DFT results

Calculations on Lu$_2$Sc$_6$AlN$_9$ in R-3, #148 with HSE06 yield a Young's modulus E from the HSE06 hybrid functional of 383 GPa, a shear modulus μ of 160 GPa and a bulk modulus K at the HSE06 level of 210 GPa.
Calculations on V$_2$SiO$_6$ in P4$_2$/mnm, #136 with HSE06 yield a Young's modulus E from the HSE06 hybrid functional of 416 GPa, a shear modulus μ of 164.9 GPa and a bulk modulus K at the HSE06 level of 288 GPa.
Calculations on MnGa(AsO$_4$)$_2$ in C2, #5 with HSE06 yield a Young's modulus E from the HSE06 hybrid functional of 50 GPa, a shear modulus μ of 22.6 GPa, a bulk modulus K at the HSE06 level of 21 GPa and a Poisson ratio of the polycrystal of 0.099.
Calculations on Pb2NiSi2O7Br in P4bm with HSE06 yield a Young's modulus E from the HSE06 hybrid functional of 121 GPa, a shear modulus μ of 48.5 GPa, a bulk modulus K at the HSE06 level of 78 GPa and a Poisson ratio of the polycrystal of 0.244.
Calculations on Ra2ThMoO6 in Fm-3m with HSE06 yield a Young's modulus E from the HSE06 hybrid functional of 158 GPa, a HSE06 shear modulus G of 60 GPa and a bulk modulus of 147 GPa.
In the lab, GeO2 (amorphous) shows a Young's modulus of 43 GPa and a bulk modulus of 23 GPa. In the lab, GeO2 (amorphous, vitreous) shows a shear modulus of 18.1 GPa (298 K). With HSE06, we obtain for GeO$_2$ in P2$_1$/c, #14 a Young's modulus E from the HSE06 hybrid functional of 380 GPa, a HSE06 shear modulus G of 151 GPa and a bulk modulus of 261 GPa.
Calculations on Mg$_3$VO$_4$ in P2/c, #13 with HSE06 yield a Young's modulus E from the HSE06 hybrid functional of 303 GPa, a HSE06 shear modulus G of 126 GPa, a bulk modulus K at the HSE06 level of 172 GPa and a specific modulus of elasticity of 73.4 GPa cm³/g.
With HSE06, we obtain for KBa$_2$Be$_2$(BC$_4$O$_{12}$)(CO$_3$)$_2$ in C2, #5 a Young's modulus E from the HSE06 hybrid functional of 53 GPa, a shear modulus μ of 21 GPa, a bulk modulus of 38 GPa, a lowest shear modulus over all planes and directions of 7.8 GPa and a relative contribution of the least compressible direction to the bulk compressibility of -17.3 %.
With HSE06, we obtain for ZrTa$_2$O$_6$ in P2$_1$/c, #14 a Young's modulus E from the HSE06 hybrid functional of 242 GPa, a HSE06 shear modulus G of 92 GPa and a bulk modulus of 218 GPa.
Calculations on Lu$_2$Cr$_6$MoN$_9$ in R-3, #148 with HSE06 yield a Young's modulus E from the HSE06 hybrid functional of 444 GPa, a shear modulus μ of 184.4 GPa and a bulk modulus K at the HSE06 level of 249 GPa.
With HSE06, we obtain for NaAlGe$_3$O$_8$ in R-3m, #166 a Young's modulus E from the HSE06 hybrid functional of 245 GPa, a HSE06 shear modulus G of 100 GPa, a bulk modulus K at the HSE06 level of 145 GPa and a specific modulus of elasticity of 50.6 GPa cm³/g.
With HSE06, we obtain for InAlO$_3$ in R3c, #161 a Young's modulus E from the HSE06 hybrid functional of 274 GPa, a HSE06 shear modulus G of 108 GPa and a bulk modulus of 192 GPa.
Calculations on Ni$_3$CoO$_4$ in Cmmm, #65 with HSE06 yield a Young's modulus E from the HSE06 hybrid functional of 258 GPa, a HSE06 shear modulus G of 100 GPa and a bulk modulus of 207 GPa.
Calculations on BaCu$_3$O$_4$ in Cmmm, #65 with HSE06 yield a Young's modulus E from the HSE06 hybrid functional of 111 GPa, a HSE06 shear modulus G of 43 GPa and a bulk modulus of 87 GPa.
With HSE06, we obtain for BeNiO$_2$ in P2/m, #10 a Young's modulus E from the HSE06 hybrid functional of 228 GPa, a HSE06 shear modulus G of 89 GPa and a bulk modulus of 167 GPa.
With HSE06, we obtain for Be$_4$Ni$_3$Al$_5$O$_{16}$ in P1, #1 a Young's modulus E from the HSE06 hybrid functional of 339 GPa, a shear modulus μ of 135.2 GPa and a bulk modulus K at the HSE06 level of 229 GPa.